Q: What does one-shot HSE06 on r2SCAN+rVV10 orbitals and geometries give for a vacuum-separated ZrO2 (010) slab containing 6 cation layers and constructed from the monoclinic structure (space group P21/c) (H2O uptake: 2 per 27 Å² per face) (remark: not checked against measurements; sensitive to the arrangement of H)?
A: The change in ionization potential relative to the bare film (from the bulk VBM, averaged over both surfaces) is -2.29 eV.

Q: What does one-shot HSE06 on r2SCAN+rVV10 orbitals and geometries give for a free-standing (111) film of 5 cation layers cut from non-polar orthorhombic (Pbcn) Hf0.5Zr0.5O2 (indexed on a 4.9 × 5.7 × 5.2 Å cell, Hf and Zr in alternate planes, with 2 H2O taken up on each face per 48 Å² cell) (remark: not checked against measurements; sensitive to the arrangement of H)?
A: The change in ionization potential relative to the bare film (from the bulk VBM, averaged over both surfaces) is 0.00 eV.

Task: estimate the one-shot HSE06 on r2SCAN+rVV10 orbitals and geometries result for a free-standing (110) slab of tetragonal (P42/nmc) HfO2 with 6 cation layers (Miller indices referred to a 3.6 × 3.6 × 5.2 Å cell, 2 H2O adsorbed per 26 Å² surface cell on each side) (remark: not checked against measurements; it may have no barrier to the lower form; the bare film was held to its symmetry; sensitive to the arrangement of H; only metastable).
Answer: change in ionization potential relative to the bare film (from the bulk VBM, averaged over both surfaces) -2.35 eV